DFT results

compound & space group & theory & result \\
\hline
ordered inverse spinel magnesium indate & No. 91 & DFT-r2SCAN & Kurtz–Perry effective second-harmonic generation coefficient d$_{KP}$ 0.00 pm/V; d$_{max}$ for E(2ω) ∥ E(ω) 0.00 pm/V \\
SrMg$_{2}$Al$_{2}$N$_{4}$ (strontium magnesium aluminum nitride) & No. 8 & DFT-r2SCAN & Kurtz–Perry effective second-harmonic generation coefficient d$_{KP}$ 4.18 pm/V; d$_{max}$ for E(2ω) ∥ E(ω) 7.18 pm/V; Miller δ 0.075 pm/V \\
Mg$_{3}$ZnO$_{4}$ (magnesium zinc oxide) & No. 8 & DFT-r2SCAN & Kurtz–Perry effective second-harmonic generation coefficient d$_{KP}$ 1.57 pm/V; d$_{max}$ for E(2ω) ∥ E(ω) 3.31 pm/V; Miller δ 0.171 pm/V \\
CdZn$_{4}$O$_{5}$ (cadmium zinc oxide) & No. 119 & DFT-r2SCAN & Kurtz–Perry effective second-harmonic generation coefficient d$_{KP}$ 37.9 pm/V; d$_{max}$ for E(2ω) ∥ E(ω) 51.7 pm/V; Miller δ 0.520 pm/V \\
GaAgTeSe & No. 24 & DFT-r2SCAN & Kurtz–Perry effective second-harmonic generation coefficient d$_{KP}$ 69.7 pm/V; d$_{max}$ for E(2ω) ∥ E(ω) 95.2 pm/V; Miller δ 0.146 pm/V \\
SmKP$_{2}$S$_{6}$ & No. 4 & DFT-r2SCAN & Kurtz–Perry effective second-harmonic generation coefficient d$_{KP}$ 3.10 pm/V; d$_{max}$ for E(2ω) ∥ E(ω) 6.19 pm/V; Miller δ 0.061 pm/V \\
Mg$_{5}$Te$_{4}$S & No. 119 & DFT-r2SCAN & Kurtz–Perry effective second-harmonic generation coefficient d$_{KP}$ 6.30 pm/V; d$_{max}$ for E(2ω) ∥ E(ω) 8.61 pm/V; Miller δ 0.112 pm/V \\
CaMgNiH4 & P213 & DFT-r2SCAN & Kurtz–Perry effective second-harmonic generation coefficient d$_{KP}$ 17.2 pm/V; d$_{max}$ for E(2ω) ∥ E(ω) 23.6 pm/V; real part of the refractive index 2.546; Miller δ 0.105 pm/V \\
RbCdCO$_{3}$F & No. 188 & DFT-r2SCAN & Kurtz–Perry effective second-harmonic generation coefficient d$_{KP}$ 1.90 pm/V; d$_{max}$ for E(2ω) ∥ E(ω) 2.75 pm/V; Miller δ 0.504 pm/V \\
MgCaBaSbP & No. 36 & DFT-r2SCAN & Kurtz–Perry effective second-harmonic generation coefficient d$_{KP}$ 14.3 pm/V; d$_{max}$ for E(2ω) ∥ E(ω) 34.5 pm/V; Miller δ 0.038 pm/V \\
Zn$_{2}$GeSe$_{4}$ & No. 82 & DFT-r2SCAN & Kurtz–Perry effective second-harmonic generation coefficient d$_{KP}$ 44.0 pm/V; d$_{max}$ for E(2ω) ∥ E(ω) 60.2 pm/V; Miller δ 0.187 pm/V \\
RbBi(SCN)4 & P21212 & DFT-r2SCAN & Kurtz–Perry effective second-harmonic generation coefficient d$_{KP}$ 4.55 pm/V; d$_{max}$ for E(2ω) ∥ E(ω) 6.22 pm/V; Miller δ 0.174 pm/V \\
AlGaMgTeSe$_{3}$ & No. 1 & DFT-r2SCAN & Kurtz–Perry effective second-harmonic generation coefficient d$_{KP}$ 21.9 pm/V; d$_{max}$ for E(2ω) ∥ E(ω) 33.9 pm/V; Miller δ 0.187 pm/V \\
SrZnSnF$_{6}$ (strontium zinc tin fluoride) & No. 149 & DFT-r2SCAN & Kurtz–Perry effective second-harmonic generation coefficient d$_{KP}$ 0.40 pm/V; d$_{max}$ for E(2ω) ∥ E(ω) 0.57 pm/V; Miller δ 0.083 pm/V \\
alpha-calcium tetrahydroborate & No. 70 & DFT-r2SCAN & Kurtz–Perry effective second-harmonic generation coefficient d$_{KP}$ 0.00 pm/V; d$_{max}$ for E(2ω) ∥ E(ω) 0.00 pm/V \\
pyrargyrite (silver orthothioantimonite) & No. 161 & DFT-r2SCAN & Kurtz–Perry effective second-harmonic generation coefficient d$_{KP}$ 16.3 pm/V; d$_{max}$ for E(2ω) ∥ E(ω) 39.4 pm/V; Miller δ 0.049 pm/V \\
AlAgGeO$_{4}$ & No. 82 & DFT-r2SCAN & Kurtz–Perry effective second-harmonic generation coefficient d$_{KP}$ 0.46 pm/V; d$_{max}$ for E(2ω) ∥ E(ω) 0.63 pm/V; Miller δ 0.054 pm/V \\
BaAl4O7 & Pnma & DFT-r2SCAN & Kurtz–Perry effective second-harmonic generation coefficient d$_{KP}$ 0.00 pm/V; d$_{max}$ for E(2ω) ∥ E(ω) 0.00 pm/V \\
NbTaMgBa$_{3}$O$_{9}$ & No. 156 & DFT-r2SCAN & Kurtz–Perry effective second-harmonic generation coefficient d$_{KP}$ 1.18 pm/V; d$_{max}$ for E(2ω) ∥ E(ω) 1.71 pm/V; Miller δ 0.031 pm/V \\
CsAlF4 & P-62m & DFT-r2SCAN & Kurtz–Perry effective second-harmonic generation coefficient d$_{KP}$ 0.17 pm/V; d$_{max}$ for E(2ω) ∥ E(ω) 0.24 pm/V; Miller δ 0.133 pm/V \\
Ba2(TeO2)(TeO3) & Pm & DFT-r2SCAN & Kurtz–Perry effective second-harmonic generation coefficient d$_{KP}$ 5.28 pm/V; d$_{max}$ for E(2ω) ∥ E(ω) 11.7 pm/V; Miller δ 0.213 pm/V \\
Sr$_{2}$BiIn$_{3}$O$_{8}$ (strontium bismuth indium oxide) & No. 160 & DFT-r2SCAN & Kurtz–Perry effective second-harmonic generation coefficient d$_{KP}$ 5.25 pm/V; d$_{max}$ for E(2ω) ∥ E(ω) 10.5 pm/V; Miller δ 0.170 pm/V \\
ZnN$_{2}$H$_{4}$Te & No. 4 & DFT-r2SCAN & Kurtz–Perry effective second-harmonic generation coefficient d$_{KP}$ 4.73 pm/V; d$_{max}$ for E(2ω) ∥ E(ω) 7.09 pm/V; Miller δ 0.105 pm/V \\
defect chalcopyrite zinc gallium sulfide & - & DFT-r2SCAN & Kurtz–Perry effective second-harmonic generation coefficient d$_{KP}$ 13.5 pm/V; d$_{max}$ for E(2ω) ∥ E(ω) 18.5 pm/V; Miller δ 0.148 pm/V \\